First-principles data

| crystal | space group | case | functional | remark | result |
|---|---|---|---|---|---|
| hcp Ni | P63/mmc | (0001) surface, 4.0 Å film | WC | - | density of states N(E) averaged over approximately EF ± 0.2 eV 1.857 states/eV per atom; DOS spin polarization near EF -80.79 %; largest local spin magnetic moment μ_spin 0.734 Bohr magnetons |
| NiFe(001) surface | Cccm | film thickness 6.2 Å | RPBE | - | density of states N(E) averaged over approximately EF ± 0.2 eV 1.009 states/eV per atom; DOS spin polarization near EF -65.46 %; largest local spin magnetic moment μ_spin 3.072 Bohr magnetons |
| Heusler VMn2Al | Fm-3m | (110) surface, 10.1 Å film | PBE | doubtful | density of states N(E) averaged over approximately EF ± 0.2 eV 0.867 states/eV per atom; DOS spin polarization near EF -39.83 %; largest local spin magnetic moment μ_spin 2.448 Bohr magnetons |
| Ta2Se(100) surface | P4/nmm | film thickness 6.7 Å | PBE | - | density of states N(E) averaged over approximately EF ± 0.2 eV 0.929 states/eV per atom |
| CoAl | P-6m2 | - | LDA | - | density of states N(E) averaged over approximately EF ± 0.2 eV 0.787 states/eV per atom; average band velocity magnitude at EF 3.921 10⁵ m/s; DOS spin polarization near EF 1.53 %; largest local spin magnetic moment μ_spin 0.433 Bohr magnetons |
| TiGeSi | Fdd2 | (010) surface, 6.5 Å film | rev-vdW-DF2 | - | density of states N(E) averaged over approximately EF ± 0.2 eV 0.992 states/eV per atom |
| hcp Zn | P63/mmc | (0001) surface, 12.4 Å film | PBE | - | density of states N(E) averaged over approximately EF ± 0.2 eV 0.228 states/eV per atom |
| GeSSe | P21/m | - | PBE+D3(BJ) | doubtful | density of states N(E) averaged over approximately EF ± 0.2 eV 0.115 states/eV per atom |
| MnFeNi2 | I-4m2 | (100) surface, 7.0 Å film | PBE | not the ground state | density of states N(E) averaged over approximately EF ± 0.2 eV 1.096 states/eV per atom; DOS spin polarization near EF -34.36 %; largest local spin magnetic moment μ_spin 3.927 Bohr magnetons |
| CdSnGe2Te2 | R3m | two-dimensional crystal, number of layers: 1 | PBE+D3(BJ) | - | density of states N(E) averaged over approximately EF ± 0.2 eV 0.468 states/eV per atom |
| TiP-type ZrAs(11-20) surface | - | film thickness 7.6 Å | LDA | - | density of states N(E) averaged over approximately EF ± 0.2 eV 0.582 states/eV per atom |
| WAs2 | C2/m | (100) surface, 4.0 Å film | WC | - | density of states N(E) averaged over approximately EF ± 0.2 eV 0.594 states/eV per atom |
| CuAlSe2 | Amm2 | - | LDA+SOC | - | density of states N(E) averaged over approximately EF ± 0.2 eV 0.200 states/eV per atom; average band velocity magnitude at EF 8.491 10⁵ m/s |
| NiSe | P4/nmm | two-dimensional crystal, number of layers: 1 | PBE+D3(BJ) | doubtful | density of states N(E) averaged over approximately EF ± 0.2 eV 1.905 states/eV per atom |
| TiSi | - | slab model of the (100) surface, around 10 angstroms thick, outermost silicon swapped out for vanadium | PBEsol | doubtful | density of states N(E) averaged over approximately EF ± 0.2 eV 0.923 states/eV per atom |
| Ag2In5 | C2/m | (001) surface, 14.2 Å film | r2SCAN | - | density of states N(E) averaged over approximately EF ± 0.2 eV 0.407 states/eV per atom |